Crystal & Space group & Case & Theory & Remark & Result \\
\hline
Heusler YPd$_2$Pb & - & - & r²SCAN & - & lowest plasmon 11.58 eV \\
monoclinic (O$_2$)RhF$_5$ & C2/m, no. 12 & - & r2SCAN+rVV10 & - & magnetic moment 0.00 μB per atom \\
tetragonal VNi$_2$Ir & I$\bar{4}$m2, no. 119 & - & r²SCAN & - & field gradient Vzz (Ir) 0.30 ×10²¹ V/m²; field gradient's asymmetry (Ir) 0.00; quadrupole coupling size (Ir) 5.86 MHz; highest NQR line (Ir) 2.93 MHz \\
BaBi2O6 & P-31m & Bi on Ba's site, in equilibrium with the phases into which the crystal would decompose & r2SCAN with HSE06 band edges & - & formation energy with Fermi level at valence band top (charge +1) -0.75 eV \\
rhombohedral VMnRu$_4$Si$_2$ & R$\bar{3}$m, no. 166 & - & r2SCAN + SOC & - & orbital moments (spins along c, Mn) 0.028 μB; orbital moments (spins along a, Mn) 0.028 μB \\
monoclinic ZrSnF$_6$ & P2/c, no. 13 & Al incorporated on the Zr sublattice ($\mathrm{Al_{Zr}}$) & r2SCAN+rVV10 with HSE06 band edges & further charges may be stable & transition level above valence band (+3/+1) 0.94 eV; transition level below conduction band (+3/+1) 4.08 eV \\
monoclinic La$_3$CoGa$_2$ & C2/c, no. 15 & - & r²SCAN & - & energy above hull 53 meV/atom; cohesive energy 4.13 eV/atom; states at Fermi level 0.77 per eV per atom; unenhanced Sommerfeld coefficient 10.98 mJ/(mol K²); density 6.60 g/cm³ \\
orthorhombic BaCuSb$_3$ & Cmcm, no. 63 & - & r2SCAN+rVV10 & - & daylight through a 10 nm film 26 % \\
rhombohedral ZnTiMo(PO$_4$)$_3$ & R3c, no. 161 & - & r2SCAN+U shifted to the HSE06 gap & - & onset of direct absorption at 10 per μm 2.05 eV; direct absorption at 589 nm 13 per μm \\
tetragonal Fe$_7$Ir & I4/mmm, no. 139 & - & r²SCAN & - & field gradient Vzz (Ir) -0.29 ×10²¹ V/m²; field gradient's asymmetry (Ir) 0.00; quadrupole coupling size (Ir) 5.63 MHz; highest NQR line (Ir) 2.81 MHz \\
tetragonal BaCu$_2$O$_2$ & I4$_1$/amd, no. 141 & holes & HSE06 + SOC & - & Seebeck coefficient at 600 K (doping 1e+18 per cm³) 696 μV/K; Seebeck coefficient at 600 K (doping 1e+19 per cm³) 498 μV/K; Seebeck coefficient at 600 K (doping 1e+20 per cm³) 304 μV/K; Seebeck coefficient at 600 K (doping 1e+21 per cm³) 135 μV/K \\
RbHg2UI6 & R-3 & - & r2SCAN+U & - & quadrupole coupling size (Hg) 24.4 MHz; highest NQR line (Hg) 12.2 MHz \\
Hf2Ti2C3 & C2/m & neutral Hf vacancy, Hf-rich & r²SCAN & ends as Ti on Hf's site beside a vacancy of Ti & formation energy 6.02 eV \\
monoclinic Cs$_2$LiMn(CN)$_6$ & C2/m, no. 12 & - & r²SCAN & - & electron mass (at 18° from a) 3.1 m_e; electron mass (at 18° from the normal to the ab plane) 3.9 m_e; electron mass (along b) 9.0 m_e \\
Rb3Ce3MgS8 & R-3m & - & HSE06 & - & calculated band gap 1.13 eV \\
triclinic Ba(AsF$_6$)$_2$ & P1, no. 1 & Ge incorporated on the As sublattice ($\mathrm{Ge_{As}}$), 1a site at (0.9, 0.67, 0.74) & r2SCAN+rVV10 with HSE06 band edges & further charges may be stable & transition level above valence band (+1/0) 0.69 eV \\
monoclinic AuAlSn & C2/m, no. 12 & 197Au Mössbauer spectrum & r²SCAN & - & quadrupole splitting (Au) -1.13 mm/s; field gradient Vzz (Au) -10.2 ×10²¹ V/m²; field gradient's asymmetry (Au) 0.50 \\
hexagonal Hf$_3$NiAu$_2$Zn$_3$ & P$\bar{6}$2m, no. 189 & 197Au Mössbauer spectrum & r²SCAN & - & quadrupole splitting (Au) 2.61 mm/s; field gradient Vzz (Au) 24.6 ×10²¹ V/m²; field gradient's asymmetry (Au) 0.00 \\
tetragonal Ti$_3$Fe$_2$Rh & P4/mmm, no. 123 & - & r2SCAN + SOC & - & magnetic anisotropy constant -0.0052 MJ/m³; magnetic anisotropy energy -0.0013 meV per magnetic atom \\
YCuSnSe2S & Cmcm & - & HSE06 + SOC & - & undoped Seebeck coefficient (a, 900 K) -383 μV/K; undoped Seebeck coefficient (b, 900 K) -132 μV/K; undoped Seebeck coefficient (c, 900 K) -522 μV/K \\
tetragonal MnPd$_2$Zn & I4/mmm, no. 139 & - & r2SCAN + SOC & - & magnetic anisotropy constant -0.32 MJ/m³; magnetic anisotropy energy -0.12 meV per magnetic atom \\
hexagonal LaAuSb & P6$_3$/mmc, no. 194 & neutral vacant Sb site ($\mathrm{Va_{Sb}}$), Sb-rich conditions & r2SCAN+rVV10 & - & unrelaxed formation energy 3.38 eV \\
Cu2HgSnTe2Se2 & C2 & - & r2SCAN+rVV10 & - & quadrupole coupling size (Hg) 36.6 MHz; highest NQR line (Hg) 19.3 MHz \\
monoclinic La$_4$NiSb & P2$_1$/m, no. 11 & - & r²SCAN & - & quadrupole coupling size (Sb) 110 MHz; highest NQR line (Sb) 32.7 MHz \\
triclinic Na$_2$Co(SeO$_4$)$_2$·2H$_2$O & P$\bar{1}$, no. 2 & T/K = 300 & r2SCAN+U & - & heat capacity weighted anharmonic linewidth percent of frequency 3.9 \\
trigonal MgPtIrO$_6$ & P$\bar{3}$1c, no. 163 & - & r²SCAN & - & field gradient Vzz (Ir) 6.47 ×10²¹ V/m²; field gradient's asymmetry (Ir) 0.04 \\
monoclinic Cs$_3$K$_2$IrO$_6$ & C2/m, no. 12 & - & r²SCAN & - & spin wave stiffness 108 meV Å²; exchange stiffness 0.37 pJ/m \\
orthorhombic V$_4$Mn$_3$Co & Pmmm, no. 47 & - & r2SCAN + SOC & - & magnetic anisotropy constant 0.089 MJ/m³; magnetic anisotropy energy 0.0070 meV per magnetic atom \\
orthorhombic Y$_3$WB$_7$ & Cmcm, no. 63 & - & r2SCAN + SOC & The undoped crystal's own electrons and holes change the coefficient by 10 μV/K or more up to 10²¹ per cm³ at 300 K, up to 10²¹ at 600 K and up to 10²¹ at 900 K, and the second set's often at heavier doping and lower temperature too. Those values, of which some even have their sign reversed, hang on the overlap, and on giving electrons and holes the same relaxation time. r2SCAN can close a real gap. HSE06 gives these bands no gap & undoped Seebeck coefficient with scattering by density of states (300 K) 6 μV/K; undoped Seebeck coefficient with scattering by density of states (600 K) 3 μV/K; undoped Seebeck coefficient with scattering by density of states (900 K) -3 μV/K \\
tetragonal BaPtIn$_2$Ge & I4mm, no. 107 & - & r²SCAN & - & field gradient Vzz (Pt) -8.33 ×10²¹ V/m²; field gradient's asymmetry (Pt) 0.00 \\
tetragonal La$_{12}$YMg$_3$ & P4/mmm, no. 123 & - & r²SCAN & - & field gradient's asymmetry (Y) 0.00 \\
tetragonal TaFe$_2$Rh & P4/mmm, no. 123 & - & r2SCAN + SOC & - & orbital moments (spins along c, Fe) 0.065 μB; orbital moments (spins along a, Rh) 0.015 μB \\